Computed values

Crystal	System	Theory	Remark	Principal ¹⁷⁷Hf hyperfine value (smallest in size) [MHz]	Principal ¹⁷⁷Hf hyperfine value (middle in size) [MHz]	Principal ¹⁷⁷Hf hyperfine value (largest in size) [MHz]
m-hafnium oxide	nearest-neighbor N_O–Nb_Hf pair, charge +1, spin 1/2, on the O site with 3 Hf at a mean 2.08 Å, about C1 symmetry, nucleus: Hf with 6 O at 2.02 to 2.25 Å and 1 N at 2.23 Å, 2.23 Å from the atom with the most spin	HSE06 hybrid DFT	hardly checked against measurements for such a metal; this charge is never the stable one; the isotropic part lacks core polarization	-14.7	-15.0	-16.5